{"formula": "gaseous Cr(CO)4", "case": "name: tetracarbonylchromium", "xc": "G0W0@ωB97X-D3(BJ)//ωB97X-D3(BJ)", "remark": "not checked against measurements", "BE of occupied level 7 (levels counted from the highest, degeneracies grouped) [eV]": 15.9, "BE of occupied level 8 (levels counted from the highest, degeneracies grouped) [eV]": 16.3, "BE of occupied level 9 (levels counted from the highest, degeneracies grouped) [eV]": 18.3, "BE of occupied level 10 (levels counted from the highest, degeneracies grouped) [eV]": 18.9, "BE of occupied level 11 (levels counted from the highest, degeneracies grouped) [eV]": 19.2, "BE of occupied level 12 (levels counted from the highest, degeneracies grouped) [eV]": 34.0}
{"formula": "uncoated MgO(100) substrate", "case": "ordered monolayer of the phosphonic acid C8H19O3P (R-PO(OH)2 → RPO3H* + H*, R = octyl, H* on a surface anion)", "xc": "BEEF-vdW on rev-vdW-DF2 geometries", "remark": "not checked against measurements; a small difference, which magnifies errors", "reaction energy ΔEr per molecule inserted into the monolayer (from 3.25 to 3.79 molecules/nm², negative if downhill) [eV]": -0.9}